HSE06 predicts that substitutional iron (Fe_In) near the interface in an amorphous HfO₂-on-In₃GaZn₂O₈ stack, both layers amorphous (6-coordinated site (all O) in amorphous In₃GaZn₂O₈, 0.7 Å away from interface 2) (remark: one site in one model; includes a wider rearrangement of the stack) has a Fermi level above the amorphous In₃GaZn₂O₈ VBM at which charge states +1 and 0 have equal formation energy of 1.13 eV, an E_CBM(a-In₃GaZn₂O₈) − ε(+1/0) of 1.14 eV, a Fermi level above the amorphous HfO₂ VBM at which charge states +1 and 0 have equal formation energy of 1.12 eV and an E_CBM(a-HfO₂) − ε(+1/0) of 4.44 eV.